When orthorhombic BaNdO(BO₃) (space group No. 26) is calculated with DFT-r2SCAN, the density ρ is 5.53 g/cm³.
We ran r2SCAN+rVV10 on hexagonal NaTaSe₂ (space group No. 194) and found that its density ρ is 7.56 g/cm³, its energy above the lowest-energy combination of other phases is 15 meV per atom and its cohesive energy (E_coh) is 4.81 eV/atom.
In the lab, CuCl (F-43m) shows a cohesive energy of 142.7 kcal/mol. In the lab, CuCl (phase not stated) shows a density of 4.14 g/cm³ (cubic crystals). When SC16 copper monochloride is calculated with r2SCAN+rVV10, the density ρ is 4.85 g/cm³, the energy above the lowest-energy combination of other phases is 61 meV per atom and the cohesive energy (E_coh) is 3.30 eV/atom.
We ran DFT-PBEsol on MgAlGe (space group P4/nmm) and found that its density ρ is 3.66 g/cm³ and its DOS at EF is 0.36 per eV per atom.
We ran r2SCAN+rVV10 on hexagonal KHgAs (space group No. 194) and found that its density ρ is 6.02 g/cm³, its energy above the lowest-energy combination of other phases is -40 meV per atom, its cohesive energy (E_coh) is 2.03 eV/atom and its DOS at EF is 0.03 per eV per atom.
When tetragonal MoInSi₂ (space group No. 123) is calculated with r2SCAN+rVV10, the density ρ is 6.75 g/cm³, the energy above the lowest-energy combination of other phases is 152 meV per atom, the cohesive energy (E_coh) is 4.79 eV/atom and the DOS at EF is 0.17 per eV per atom.
When cubic Sc₃AlBr₃ (space group No. 221) is calculated with DFT-PBEsol, the density ρ is 4.10 g/cm³ and the DOS at EF is 0.24 per eV per atom.
When NOF (solid) is measured, the density is 1.719 g/cm³ (solid, below melting point). We ran r2SCAN+D4 on orthorhombic nitrosyl fluoride (space group No. 62) and found that its density ρ is 1.91 g/cm³ and its energy above the lowest-energy combination of other phases is -14 meV per atom.
When monoclinic (NO₂)BF₄ (space group No. 8) is calculated with optB86b-vdW, the density ρ is 2.27 g/cm³.
When Cu2Ge (space group P4/nmm) is calculated with DFT-r2SCAN, the density ρ is 8.16 g/cm³, the energy above the lowest-energy combination of other phases is 81 meV per atom, the cohesive energy (E_coh) is 3.81 eV/atom and the DOS at EF is 0.34 per eV per atom.
In the lab, BiSCl (Pnma) shows a density of 6.04 g/cm³ (298 K, X-ray). We ran r2SCAN+rVV10 on demicheleite-(Cl) (bismuth thiochloride) and found that its density ρ is 5.81 g/cm³, its energy above the lowest-energy combination of other phases is 14 meV per atom and its cohesive energy (E_coh) is 3.13 eV/atom.
We ran r2SCAN+rVV10 on SnSb2Te (space group R3m) and found that its density ρ is 6.41 g/cm³, its energy above the lowest-energy combination of other phases is 18 meV per atom, its cohesive energy (E_coh) is 3.01 eV/atom and its DOS at EF is 0.04 per eV per atom.
Experimentally, CsSnCl3 (monoclinic, P21/c) has a density of 3.45 g/cm³ (single crystal, directly measured density). We ran r2SCAN+rVV10 on rhombohedral caesium tin chloride (space group No. 160) and found that its density ρ is 3.50 g/cm³ and its cohesive energy (E_coh) is 3.33 eV/atom.
We ran DFT-r2SCAN on tetragonal potassium tetrachloroiodate(III) (space group No. 140) and found that its density ρ is 2.66 g/cm³, its energy above the lowest-energy combination of other phases is -59 meV per atom and its cohesive energy (E_coh) is 2.21 eV/atom.
Measurements on ZrP (P63/mmc) find a density of 5.57 g/cm³ (β, X-ray). When hexagonal ZrP (space group P63/mmc) is calculated with DFT-PBEsol, the density ρ is 5.60 g/cm³ and the DOS at EF is 0.28 per eV per atom.
When monoclinic Bi₂Be₂O₅ (space group No. 15) is calculated with DFT-r2SCAN, the density ρ is 8.15 g/cm³, the energy above the lowest-energy combination of other phases is 100 meV per atom and the cohesive energy (E_coh) is 4.87 eV/atom.
We ran r2SCAN+rVV10 on rhombohedral K₂PbMgI₆ (space group No. 146) and found that its density ρ is 4.18 g/cm³, its energy above the lowest-energy combination of other phases is 44 meV per atom and its cohesive energy (E_coh) is 2.77 eV/atom.
We ran r2SCAN+rVV10 on RbGeICl2 (space group Cm) and found that its density ρ is 3.41 g/cm³, its energy above the lowest-energy combination of other phases is 37 meV per atom and its cohesive energy (E_coh) is 3.10 eV/atom.
We ran r2SCAN+rVV10 on tetragonal lithium tetrafluoroaurate (space group No. 140) and found that its density ρ is 6.48 g/cm³, its energy above the lowest-energy combination of other phases is 45 meV per atom and its cohesive energy (E_coh) is 3.38 eV/atom.
When monoclinic Zn₂NbOCl₆ (space group No. 12) is calculated with r2SCAN+rVV10, the density ρ is 3.39 g/cm³ and the cohesive energy (E_coh) is 3.77 eV/atom.
When hexagonal ScMoC₂ (space group No. 176) is calculated with DFT-r2SCAN, the density ρ is 6.14 g/cm³, the energy above the lowest-energy combination of other phases is 29 meV per atom, the cohesive energy (E_coh) is 6.69 eV/atom and the DOS at EF is 0.45 per eV per atom.
When cubic LiBaI₃ (space group No. 221) is calculated with DFT-r2SCAN, the density ρ is 4.82 g/cm³, the energy above the lowest-energy combination of other phases is 155 meV per atom and the cohesive energy (E_coh) is 3.13 eV/atom.
We ran vdW-DF-cx on orthorhombic Tl₂SnF₄ (space group No. 42) and found that its density ρ is 7.05 g/cm³ and its energy above the lowest-energy combination of other phases is 59 meV per atom.
We ran DFT-PBEsol on tetragonal Nb₂GaSb₃ (space group No. 115) and found that its density ρ is 8.62 g/cm³ and its DOS at EF is 0.28 per eV per atom.
We ran DFT-r2SCAN on orthorhombic Zr₂PtN (space group No. 63) and found that its density ρ is 10.52 g/cm³, its energy above the lowest-energy combination of other phases is 107 meV per atom, its cohesive energy (E_coh) is 6.93 eV/atom and its DOS at EF is 0.70 per eV per atom.
We ran DFT-r2SCAN on tetragonal Ca₃Y₅P₄ (space group No. 123) and found that its density ρ is 3.23 g/cm³, its energy above the lowest-energy combination of other phases is 59 meV per atom, its cohesive energy (E_coh) is 4.56 eV/atom and its DOS at EF is 0.62 per eV per atom.
When orthorhombic MoI₂F₆ (space group No. 42) is calculated with optB86b-vdW, the density ρ is 4.10 g/cm³, the energy above the lowest-energy combination of other phases is 18 meV per atom and the DOS at EF is 0.40 per eV per atom.
We ran DFT-r2SCAN on BaZn8S9 (space group P-4m2) and found that its density ρ is 4.28 g/cm³, its energy above the lowest-energy combination of other phases is 27 meV per atom and its cohesive energy (E_coh) is 3.35 eV/atom.
Measurements on FeAs2 (Pnnm) find a density of 7.472 g/cm³ (loellingite, from unit cell). When loellingite iron diarsenide is calculated with DFT-r2SCAN, the density ρ is 7.59 g/cm³, the energy above the lowest-energy combination of other phases is -43 meV per atom and the cohesive energy (E_coh) is 3.60 eV/atom.
We ran DFT-r2SCAN on hexagonal CsNbSe₂ (space group No. 194) and found that its density ρ is 6.24 g/cm³ and its cohesive energy (E_coh) is 4.14 eV/atom.
We ran DFT-r2SCAN on hexagonal Ba₂Pd₃Ag (space group No. 194) and found that its density ρ is 8.61 g/cm³, its cohesive energy (E_coh) is 3.72 eV/atom and its DOS at EF is 0.365 per eV per atom.
Experiment gives BaCdSb2 (SrZnBi2 type, I4/mmm) a density of 6.56 g/cm³ (single crystal, X-ray density, X-ray diffraction). When BaCdSb2 (space group P4/nmm) is calculated with r2SCAN+rVV10, the density ρ is 6.45 g/cm³, the energy above the lowest-energy combination of other phases is 11 meV per atom, the cohesive energy (E_coh) is 3.05 eV/atom and the DOS at EF is 0.13 per eV per atom.